r2SCAN+rVV10 with HSE06 band edges run on RbYS2 (R-3m), Rb(Y), in the growth that favours it most (remark: further charges may be stable) finished: E_form at the VBM (q = -1) = 3.59 eV, E_form at the VBM (q = -2) = 4.67 eV
HSE06 run on Be2SnGeP4 (I-4), Mn(Sn) finished: (0/-1) charge transition level above the VBM = 0.32 eV, (0/-1) charge transition level below the CBM = 1.31 eV, (-1/-2) charge transition level above the VBM = 0.91 eV, (-1/-2) charge transition level below the CBM = 0.72 eV